DFT results

monoclinic Re4Os4Ge3Si10 (C2/c) by HSE06 hybrid DFT → theoretical smallest direct gap 0.77 eV
trigonal MnAlAsO6 (P312), temperature: 300 by Boltzmann equation in r2SCAN+U → mean phonon Γ/ω at 300 K (r2SCAN+U BTE) 0.85 %, coherence fraction κC/κL at 300 K (r2SCAN+U, BTE) 1.26 %
rhombohedral Mg15NiO16 (R-3m) by r2SCAN+U → theoretical density 3.80 g/cm^3, energy relative to competing phases 3 meV/atom
orthorhombic CuSiB6 (Cmce) by MPB, on r2SCAN+rVV10 with the gap of HSE06 (remark: the shortest wavelength that was tried) → shortest wavelength with anomalous dispersion in a waveguide 901 nm
hexagonal Sc2SeS (P63/mmc), (10-12) face by r2SCAN meta-GGA → electron work function 3.0 eV
ZrNb2SbTe6 (I4/mmm), (211) surface by r2SCAN+rVV10 → E_surf 0.9 J/m²
hexagonal TiSnO3 (P6322) by r2SCAN meta-GGA → net magnetic moment μ 0.0 μB per atom
rhombohedral BiTeF (R-3m) by r2SCAN meta-GGA → bulk modulus B0 58 GPa